Calculated properties

HSE06 hybrid DFT predicts that Cs2SF2Br4 (I4/mmm) has an average electron effective mass of 0.73 m0.
PET-MAD-S 1.6 (machine-learned potential) predicts that K2Au2ZrTe4 (C2) has a mean atomic volume of 32.8 Å³ per atom.
PET-OMat-S (machine-learned potential) gives tetragonal Os4Al (I4/m, tetragonal) (remark: without LO-TO splitting) a top zone-centre optical mode of 285 cm^-1.
HSE06+D3(BJ) gives C14H8ClNO2 (P212121) (at 3 GPa) a calculated band gap of 2.67 eV.
WC predicts that tetragonal TiTaNiAl5 (P4/mmm, tetragonal) has a total magnetic moment per atom of 0.12 μB per atom.
HSE06 hybrid DFT gives tetragonal copper(I) tetrabromoaluminate (CuAlBr4) (I-4, tetragonal) an elastic stiffness c33 of 16.39 GPa, an elastic stiffness c44 of 8.22 GPa, an isotropic Poisson ratio (VRH) of 0.188, a polycrystalline P-wave velocity of 1.962 km s⁻¹, a transverse sound velocity v_t of the polycrystalline aggregate of 1.216 km s⁻¹ and a Debye temperature (elastic) of 125.8 K.
DFT-LDA gives hexagonal lead telluride (PbTe) (P63/mmc, hexagonal) (under uniaxial strain of +2% in the [0001] direction) a strain-induced change in total energy of 2.183 meV per atom and a longitudinal stress in uniaxial tension (+) or compression (−) of 1.043 GPa.
r2SCAN meta-GGA predicts that tetragonal In3P2As (I-4m2, tetragonal) has a hole effective mass (harmonic mean over directions) of 0.120 m0.
r2SCAN+D3(BJ) gives InSb3S3Te3 (Pm) a mean atomic volume of 28.9 Å³ per atom.
OFR2 predicts that tetragonal HgInGa4Se8 (P-42m, tetragonal) has an electronic DOS in a window of about ±0.4 eV centered on the Fermi energy of 0.283 states/eV per atom.
SCAN gives CsKPdSe2 (Imm2) (remark: doubtful: it includes the strain energy of another functional's geometry) a formation enthalpy of -1.03 eV per atom.
AM05 predicts that chalcopyrite copper aluminum diselenide has a VRH shear modulus G of 27.23 GPa, an E_Hill of 72.69 GPa, an elastic stiffness c11 of 95.85 GPa, an elastic stiffness c12 of 60.96 GPa and an elastic stiffness c13 of 61.95 GPa.
r2SCAN+D4 gives C5H4N2O3Se2 (P-1) (at 2 GPa) a hole effective mass (harmonic mean over directions) of 1.925 m0.
N12 gives tetragonal Mn3Fe3PtNi (P4mm, tetragonal) (remark: doubtful) a mean atomic volume of 11.1 Å³ per atom.
DFT (PBEsol) gives monoclinic Si3C2Ge (Cm, monoclinic) ((001) plane strained biaxially by +0.75%) a mean atomic volume of 13.3 Å³ per atom.
DFT-LDA predicts that ScTi3Bi2P2 (P3m1) has a bulk modulus B of 111 GPa.
SevenNet-l3i5 (machine-learned potential) gives orthorhombic BaIn2B2O7 (Cmcm, orthorhombic) a mean atomic volume of 14.8 Å³ per atom.
HSE06 hybrid DFT gives rhombohedral Co3AgPd2Sb6 (R-3, rhombohedral) an electronic DOS in a window of about ±0.4 eV centered on the Fermi energy of 0.469 states/eV per atom.
r2SCAN meta-GGA gives monoclinic HfV2C2 (C2/m, monoclinic) (Immm-ordered) a mean atomic volume of 12.0 Å³ per atom.
DFT (PBEsol) predicts that Ba4As2O (I4mm) has a mean atomic volume of 31.8 Å³ per atom.
r2SCAN+D3(BJ) gives triclinic Pb4H6Cl10Si4 (P-1, triclinic) (under uniaxial strain of -3.6% in the [100] direction) an average electron effective mass of 1.02 m0.
DFT (PBEsol) gives rhombohedral Hg4SrAs2 (R-3m, rhombohedral) (-2.4% strain along the [11-20] axis, no transverse cell relaxation) an electronic DOS in a window of about ±0.2 eV centered on the Fermi energy of 0.301 states/eV per atom and a longitudinal stress in uniaxial tension (+) or compression (−) of -1.833 GPa.
HSE06 hybrid DFT gives Cr3Ge (Fm-3m) (+1% biaxial strain in the (111) plane, other dimensions held) an electronic DOS in a window of about ±0.2 eV centered on the Fermi energy of 0.427 states/eV per atom, a spin polarisation in the vicinity of the Fermi level of -89.34 % and a maximum atom-resolved spin moment of 3.259 Bohr magnetons.
PET-OMAD-S (machine-learned potential) predicts that hexagonal LaPdPb (P-6m2, hexagonal) has a mean atomic volume of 24.8 Å³ per atom.
PBE+U gives tetragonal NaNi2BiF8 (I422, tetragonal) a mean atomic volume of 13.2 Å³ per atom.
PET-MAD-S 1.6 (machine-learned potential) predicts that trigonal InGa3As3Sb (P3m1, trigonal) has a bulk modulus B of 57 GPa.
DFT (PBEsol) predicts that tetragonal FeRh2In (P4/mmm, tetragonal) (FM configuration) has a total magnetic moment per atom of 1.05 μB per atom.
r2SCAN meta-GGA predicts that monoclinic Be2Cd2Se3Te (C2, monoclinic) has a calculated E_g (direct) of 2.032 eV.
N12 gives LiBa2RuO6 (Fm-3m) an electronic DOS in a window of about ±0.2 eV centered on the Fermi energy of 0.587 states/eV per atom.
vdW-DF-cx gives monoclinic InGeS3 (C2/m, monoclinic) (remark: doubtful) a hole effective mass (harmonic mean over directions) of 0.813 m0.
DFT (PBEsol) predicts that tetragonal Ag4WO5 (I4/m, tetragonal) ((001) plane strained biaxially by -2%) has a strain-induced change in total energy of 6.416 meV per atom and an average in-plane stress (tensile positive) of -3.568 GPa.
DFT (PBEsol) predicts that kesterite-type Cu2ZnGeTe4 (under uniaxial strain of +0.5% in the [001] direction) has a strain-induced change in total energy of 0.052 meV per atom and a longitudinal stress in uniaxial tension (+) or compression (−) of 0.227 GPa.